First-principles data

a-InGaZnO₄ model prepared by cooling at 3 K/ps, O atom (bonded to 2 In, 1 Ga and 1 Zn at 1.96 to 2.26 Å), quenched sample no. 5, free of defects by HSE06 on r²SCAN geometries (remark: such values missed their lab check; a learned potential made the glass; the sign means little, as η is near 1) -> nuclear quadrupole coupling constant C_Q of ¹⁷O -2.14 MHz